Computed values

Task: estimate the r²SCAN+U result for NiAlW2O8 [P2].
Answer: theoretical electronic band gap 1.25 eV